First-principles data

| Crystal | Symmetry | Case | Functional | Result |
|---|---|---|---|---|
| CuGaW₂O₈ | P2 | -3% (001) biaxial strain | GGA-PBE | energy relative to the unstrained cell 16.82 meV/atom; mean in-plane stress, positive in tension -8.241 GPa |
| Ga2AlPAs2 | I-4m2 | +3% biaxial strain in the (001) plane | optB88-vdW | energy relative to the unstrained cell 13.65 meV/atom; mean in-plane stress, positive in tension 3.043 GPa |
| Mg₂SiGeN₄ | Pc | +0.75% (010) biaxial strain | MACE-MPA-0 (machine-learned potential) | energy relative to the unstrained cell 1.266 meV/atom; mean in-plane stress, positive in tension 2.334 GPa |
| Mg₃Sb₂ (magnesium antimonide) | P-3m1 | +1% (11-20) biaxial strain | PET-OMat-S (machine-learned potential) | energy relative to the unstrained cell 0.964 meV/atom; mean in-plane stress, positive in tension 0.602 GPa |
| C15 TaCo2 | Fd-3m | +1.2% uniaxial strain along [001] | EAM (force field) | energy relative to the unstrained cell 0.897 meV/atom; uniaxial stress, positive in tension 1.847 GPa |
| TiO₂ (titania) | Fd-3m | +1.2% (001) biaxial strain | GFN1-xTB (tight binding) | energy relative to the unstrained cell 1.073 meV/atom; mean in-plane stress, positive in tension 0.676 GPa |
| Ga3V3N8 | P-6 | +1.6% uniaxial strain along [11-20], other dimensions held | MACE-MPA-0 (machine-learned potential) | energy relative to the unstrained cell 1.358 meV/atom; uniaxial stress, positive in tension 2.080 GPa |
| Zr₂SnSiO₈ | I-4m2 | +2% (001) biaxial strain | rigid-ion Morse (force field) | energy relative to the unstrained cell 13.34 meV/atom; mean in-plane stress, positive in tension 8.487 GPa |
| Sc₂In₂AlN₅ | R3m | +2.4% biaxial (0001) strain at constant perpendicular cell length | GGA-PBEsol | energy relative to the unstrained cell 19.34 meV/atom; mean in-plane stress, positive in tension 11.08 GPa |
| TaWMoRu | F-43m | +1% (001) biaxial strain | MACE-MPA-0 (machine-learned potential) | energy relative to the unstrained cell 3.884 meV/atom; mean in-plane stress, positive in tension 3.908 GPa |
| PtS2 | P-3m1 | +2% biaxial strain in the (0001) plane | DFT-LDA | energy relative to the unstrained cell 11.13 meV/atom; mean in-plane stress, positive in tension 5.304 GPa |
| Co2PdNi | R-3m | -3% biaxial strain in the (0001) plane | EAM (force field) | energy relative to the unstrained cell 24.18 meV/atom; mean in-plane stress, positive in tension -11.47 GPa |